DFT results

| Crystal | Space group | System | Functional | Remark | Result |
|---|---|---|---|---|---|
| bixbyite In2O3 | Ia-3, No. 206 | Hg incorporated on the In sublattice (Hg(In)), In site surrounded by 6 O atoms averaging 2.19 Å away, m_tot(q = 0) = 1 μB, m_tot(q = -1) = 0 μB | r2SCAN | the host also self-traps holes; such barriers missed their lab check, and real ones can be far lower | Marcus barrier height for hole trapping at the defect with charge -1 0.06 eV |
| c-Si | - | Cr interstitial defect paired with a substitutional B impurity (Cr(i)–B(Si)), spin magnetic moments of 4 and 5 μB in charge states +1 and 0, respectively | HISS | such barriers missed their lab check, and real ones can be far lower | Marcus barrier height for hole trapping at the defect with charge 0 0.24 eV |
| β-Ga2O3 | - | Au incorporated on the Ga sublattice (Au(Ga)), Ga site surrounded by 6 O atoms averaging 2.00 Å away, m_tot(q = -1) = 1 μB, m_tot(q = -2) = 0 μB | HISS | it has rearranged away from the named sites; one vibration describes it poorly; the host also self-traps holes; such barriers missed their lab check, and real ones can be far lower | Marcus barrier height for hole trapping at the defect with charge -2 0.78 eV |
| 4H-SiC | - | O interstitial defect paired with a C self-interstitial (O(i)–C(i)), spin magnetic moments of 1 and 0 μB in charge states +1 and 0, respectively | DD-r2SCAN | other motions may carry the capture; such barriers missed their lab check, and real ones can be far lower | electron capture barrier from Marcus theory (initial charge state +1) 0.09 eV |